DFT results

ωB97M-V/C-PCM//B3LYP-D4 gives the solution-phase oxidation by ClO⁻ of the Si–Si linkage in Si(OH)3–SiH3 (a cluster mimicking silicon, with water as solvent) (3 additional explicit water molecules, 1 M etchant, single-step oxidation) (remark: this method missed its lab check) a Gibbs free energy barrier at 25 °C (largest rise from the reactants or any preceding minimum) of 34.5 kJ mol⁻¹ and a per-bond log10 TST rate (rate in s⁻¹) for 1 M etchant at T = 25 °C of 6.7.
LC-ωPBE-D3(BJ)/SMD//B3LYP-D4 predicts that the reaction of the SiGe oxide model cluster Ge(OH)3-OSi(OH)3 with HF and H3O⁺ in water that breaks the Ge–O bond (associative mechanism, not the lowest pathway located, 3 additional explicit waters, preformed etchant complex at 1 mol/L) (remark: this method missed its lab check) has a Gibbs free energy barrier at 25 °C (largest rise from the reactants or any preceding minimum) of 41.4 kJ mol⁻¹.
r2SCAN-D4/SMD//B3LYP-D4 gives the aqueous cleavage of the Ge-O bond of Ge(OH)3-OSiH3 (a cluster model of SiGe's oxide) by acetic acid (3 further explicit waters, etchant at 1 mol/L, an alternative to the lowest path found, associative path) (remark: this method missed its lab check) a Gibbs free energy barrier at 25 °C (largest rise from the reactants or any preceding minimum) of 55.9 kJ mol⁻¹.
PBE0-D3(BJ)/SMD//B3LYP-D4 predicts that Si-C bond scission in Si(OSiH3)3-CH3 (low-k SiCOH cluster model) by aqueous F⁻ in the presence of NH4⁺ (3 additional explicit water molecules, 1 M preassociated etchant, direct pathway without adduct formation) (remark: this method missed its lab check) has a Gibbs free energy barrier at 25 °C (largest rise from the reactants or any preceding minimum) of 186.7 kJ mol⁻¹ and a base-10 logarithm of the per-bond Eyring rate in s⁻¹ at 25 °C and a pre-associated etchant concentration of 1 mol L⁻¹ of -19.9.
ωB97M-V/C-PCM//B3LYP-D4 gives the aqueous oxidation of the Si-Si bond of SiH-Si at a corner of a ten-atom cage cut from silicon and capped with H, as on a (111) face (a cluster model of silicon) by HO2⁻ (reactants plus 3 explicit H2O, etchant conc. 1 M, multistep oxidative route) (remark: this method missed its lab check) a Gibbs free energy barrier at 25 °C (largest rise from the reactants or any preceding minimum) of 40.8 kJ mol⁻¹ and a per-bond log10 TST rate (rate in s⁻¹) for 1 M etchant at T = 25 °C of 5.6.
r2SCAN-D4/SMD//B3LYP-D4 predicts that H2O2-mediated Si–O bond scission in the SiO2 model cluster Si(OH)2F-OSiH3 in water without cleavage of the etchant's O–O bond (explicit solvation by 3 further H2O, 1 mol dm⁻³ etchant, by an associative mechanism) (remark: this method missed its lab check) has a Gibbs free energy barrier at 25 °C (largest rise from the reactants or any preceding minimum) of 70.4 kJ mol⁻¹ and a per-bond log10 TST rate (rate in s⁻¹) for 1 M etchant at T = 25 °C of 0.5.
r2SCAN-D4/SMD//B3LYP-D4 predicts that the aqueous-phase reaction in which the HO2⁻ anion oxidizes the Si-H bond of a SiH(SiH3)2-H cluster used to model silicon (reactants plus 3 explicit H2O, etchant conc. 1 M, multistep oxidative route) (remark: this method missed its lab check) has a Gibbs free energy barrier at 25 °C (largest rise from the reactants or any preceding minimum) of 38.6 kJ mol⁻¹ and a per-bond log10 TST rate (rate in s⁻¹) for 1 M etchant at T = 25 °C of 6.0.
PBE0-D3(BJ)/SMD//B3LYP-D4 gives the breaking of the Si–N bond by aqueous HF plus H3O⁺ in a Si(OSiH3)3-NHSiH3 cluster representing silicon oxynitride (associative mechanism, 3 additional explicit waters, preformed etchant complex at 1 mol/L) (remark: this method missed its lab check; ωB97M-V's Si-N barriers are far below those from measured etch rates) a Gibbs free energy barrier at 25 °C (largest rise from the reactants or any preceding minimum) of 42.7 kJ mol⁻¹ and a base-10 logarithm of the per-bond Eyring rate in s⁻¹ at 25 °C and a pre-associated etchant concentration of 1 mol L⁻¹ of 5.3.
r2SCAN-D4/SMD//B3LYP-D4 gives the aqueous cleavage of the Si-H bond of Si(SiH3)3-H (a cluster model of silicon) by NH3 (3 further explicit waters, etchant at 1 mol/L, direct path with no adduct) (remark: this method missed its lab check) a Gibbs free energy barrier at 25 °C (largest rise from the reactants or any preceding minimum) of 157.7 kJ mol⁻¹ and a per-bond log10 TST rate (rate in s⁻¹) for 1 M etchant at T = 25 °C of -14.8.
PBE0-D3(BJ)/SMD//B3LYP-D4 predicts that the Ge(OH)3-GeH3 + H2O2 reaction in water (Ge–Ge bond oxidation, Ge cluster model) (reactants plus 3 explicit H2O, etchant conc. 1 M, multistep oxidative route) (remark: this method missed its lab check; ωB97M-V's barriers for Ge and SiGe are far above those from measured etch rates) has a Gibbs free energy barrier at 25 °C (largest rise from the reactants or any preceding minimum) of 110.0 kJ mol⁻¹ and a per-bond log10 TST rate (rate in s⁻¹) for 1 M etchant at T = 25 °C of -6.5.
PBE0-D3(BJ)/SMD//B3LYP-D4 predicts that the aqueous cleavage of the Si-C bond of SiF-CH2 at a corner of the cage Si4(CH2)6, whose other corners bear H (a cluster model of SiC) by water (3 further explicit waters, in pure water, associative path) (remark: this method missed its lab check) has a Gibbs free energy barrier at 25 °C (largest rise from the reactants or any preceding minimum) of 187.4 kJ mol⁻¹ and a common logarithm of the transition-state theory (TST) rate per bond per second in pure water at 25 °C of -20.0.
DLPNO-CCSD(T)/CBS//B3LYP-D4 plus ωB97M-V/SMD solvation gives the aqueous cleavage of the In-P bond of In(OH)2(H2O)-PH2 (a cluster model of InP) by HCl (3 further explicit waters, etchant at 1 mol/L, its parts already together, a path on which the metal first binds the new group) (remark: this method missed its lab check; the metal has fewer neighbors than in many solids, so may react far more easily than its film; the metal may hold too few waters; ωB97M-V's barriers on metals are below measured ones) a Gibbs free energy barrier at 25 °C (largest rise from the reactants or any preceding minimum) of 94.7 kJ mol⁻¹ and a base-10 logarithm of the per-bond Eyring rate in s⁻¹ at 25 °C and a pre-associated etchant concentration of 1 mol L⁻¹ of -3.8.
DLPNO-CCSD(T)/CBS//B3LYP-D4 plus ωB97M-V/SMD solvation predicts that the reaction of liquid water with Ge(SiH3)F2-H (a cluster model of SiGe) that breaks the Ge-H bond (extra explicit H2O: 3, medium: pure water, mechanism: associative) (remark: this method missed its lab check; ωB97M-V's barriers for Ge and SiGe are far above those from measured etch rates) has a Gibbs free energy barrier at 25 °C (largest rise from the reactants or any preceding minimum) of 134.0 kJ mol⁻¹ and a common logarithm of the transition-state theory (TST) rate per bond per second in pure water at 25 °C of -10.7.
ωB97M-V/C-PCM//B3LYP-D4 gives Ge–H bond scission by HF(aq) in the GeH(SiH3)2–H cluster model of SiGe (3 additional explicit water molecules, 1 M etchant, direct pathway without adduct formation) (remark: this method missed its lab check; ωB97M-V's barriers for Ge and SiGe are far above those from measured etch rates) a Gibbs free energy barrier at 25 °C (largest rise from the reactants or any preceding minimum) of 155.6 kJ mol⁻¹ and a per-bond log10 TST rate (rate in s⁻¹) for 1 M etchant at T = 25 °C of -14.5.
ωB97M-V/C-PCM//B3LYP-D4 predicts that the aqueous cleavage of the Ge-Ge bond of Ge(GeH3)(OH)2-GeH3 (a cluster model of germanium) by water (helped by ethylenediamine) (3 further explicit waters, etchant at 1 mol/L, associative path) (remark: this method missed its lab check; ωB97M-V's barriers for Ge and SiGe are far above those from measured etch rates) has a Gibbs free energy barrier at 25 °C (largest rise from the reactants or any preceding minimum) of 83.2 kJ mol⁻¹ and a per-bond log10 TST rate (rate in s⁻¹) for 1 M etchant at T = 25 °C of -1.8.
PBE0-D3(BJ)/SMD//B3LYP-D4 predicts that the aqueous cleavage of the B-N bond of B(OH)2-NHB(NH2)2 (a cluster model of boron nitride) by HF (3 further explicit waters, etchant at 1 mol/L, an alternative to the lowest path found, associative path) (remark: this method missed its lab check) has a Gibbs free energy barrier at 25 °C (largest rise from the reactants or any preceding minimum) of 52.7 kJ mol⁻¹.
ωB97M-V/SMD//B3LYP-D4 gives the aqueous cleavage of the Si-O bond of Si(OH)3-OSiH3 (a cluster model of SiO2) by HF (no further explicit waters, etchant at 1 mol/L, associative path) (remark: this method missed its lab check) a Gibbs free energy barrier at 25 °C (largest rise from the reactants or any preceding minimum) of 96.0 kJ mol⁻¹, a per-bond log10 TST rate (rate in s⁻¹) for 1 M etchant at T = 25 °C of -4.0 and a dilute-limit log k at 25 °C (k = second-order Eyring rate constant per bond in M⁻¹ s⁻¹) of -4.0.
r2SCAN-D4/SMD//B3LYP-D4 predicts that aqueous-phase scission of the germanium–oxygen bond in Ge(OH)F2-OGe(OH)3 (a molecular model for GeO2) by the F⁻ ion (1 M etchant, 3 more waters treated explicitly, associative channel, distinct from the lowest-lying path found) (remark: this method missed its lab check) has a Gibbs free energy barrier at 25 °C (largest rise from the reactants or any preceding minimum) of 35.7 kJ mol⁻¹.
ωB97M-V/C-PCM//B3LYP-D4 gives the aqueous cleavage of the Si-O bond of SiF3-OAs(OH)2 (a cluster model of arsenic-doped oxide) by HF2⁻ (3 further explicit waters, etchant at 1 mol/L, an alternative to the lowest path found, associative path) (remark: this method missed its lab check) a Gibbs free energy barrier at 25 °C (largest rise from the reactants or any preceding minimum) of 32.5 kJ mol⁻¹.
r2SCAN-D4/SMD//B3LYP-D4 gives the aqueous reaction Ge(OH)3-NHGe(OH)3 + F⁻ (Ge–N cleavage, cluster model of an oxidized Ge nitride surface) (explicit solvation by 3 further H2O, 1 mol dm⁻³ etchant, by an associative mechanism) (remark: this method missed its lab check) a Gibbs free energy barrier at 25 °C (largest rise from the reactants or any preceding minimum) of 36.5 kJ mol⁻¹ and a per-bond log10 TST rate (rate in s⁻¹) for 1 M etchant at T = 25 °C of 6.4.
ωB97M-V/C-PCM//B3LYP-D4 gives the F⁻-assisted Ge–Si hydrolysis step in the aqueous etching of SiGe (modeled by the Ge(SiH3)(OH)2-SiH3 cluster) (explicit solvation by 3 further H2O, 1 mol dm⁻³ etchant, by an associative mechanism) (remark: this method missed its lab check; ωB97M-V's barriers for Ge and SiGe are far above those from measured etch rates) a Gibbs free energy barrier at 25 °C (largest rise from the reactants or any preceding minimum) of 121.5 kJ mol⁻¹ and a per-bond log10 TST rate (rate in s⁻¹) for 1 M etchant at T = 25 °C of -8.5.
ωB97M-V/C-PCM//B3LYP-D4 gives the Si–O bond-breaking reaction of the SiO2 model cluster Si(OH)3-OSiH3 with HF and HCl in water (associative mechanism, 3 additional explicit waters, preformed etchant complex at 1 mol/L) (remark: this method missed its lab check) a Gibbs free energy barrier at 25 °C (largest rise from the reactants or any preceding minimum) of 63.8 kJ mol⁻¹ and a base-10 logarithm of the per-bond Eyring rate in s⁻¹ at 25 °C and a pre-associated etchant concentration of 1 mol L⁻¹ of 1.6.
r2SCAN-D4/SMD//B3LYP-D4 gives the aqueous cleavage of the Ti-N bond of Ti(NH2)3-NHTi(NH2)3 (a cluster model of a nitrogen-rich nitride of Ti) by HF2⁻ (pathway with the entering group first bound to the metal, at 1 M etchant with 3 more explicit waters) (remark: this method missed its lab check; the metal has fewer neighbors than in many solids, so may react far more easily than its film; the metal may hold too few waters; ωB97M-V's barriers on metals are below measured ones; forms with a further bridge, which can be much lower, were left out) a ΔG‡ at 25 °C (maximum rise in G from the reactants or any prior on- or off-path minimum) of 43.6 kJ mol⁻¹ and a per-bond log10 TST rate (rate in s⁻¹) for 1 M etchant at T = 25 °C of 5.2.
ωB97M-V/C-PCM//B3LYP-D4 predicts that aqueous-phase scission of the germanium–silicon bond in GeH(SiH3)2-SiH3 (a molecular model for SiGe) by the F⁻ ion (3 additional explicit water molecules, 1 M etchant, direct pathway without adduct formation) (remark: this method missed its lab check; ωB97M-V's barriers for Ge and SiGe are far above those from measured etch rates) has a Gibbs free energy barrier at 25 °C (largest rise from the reactants or any preceding minimum) of 175.6 kJ mol⁻¹ and a per-bond log10 TST rate (rate in s⁻¹) for 1 M etchant at T = 25 °C of -18.0.